[r2SCAN] Ta7Nb12N20 (space group R-3m): ΔEf = -1.30 eV/atom
[r2SCAN] Sc2NiSi2 (space group C2/m), (20-1) slab: vacuum work function = 3.18 eV
[r2SCAN] Nb2HgC (space group P-3m1), (0001) surface (remark: on (0001), next to Hg): energy of dissociatively adsorbed H2O with adjacent fragments, using the r²SCAN functional = 0.96 eV
[r2SCAN] La2Ta2C3 (space group C2/m), (20-1) slab: E_surf = 1.46 J m-2